Computed values

Crystal & Symmetry & Theory & Density of states within about 0.2 eV of the Fermi level [states/eV per atom] & Mean Fermi velocity [10⁵ m/s] \\
\hline
HfNbMnFe & F-43m & DFT-LDA & 0.471 & 2.674 \\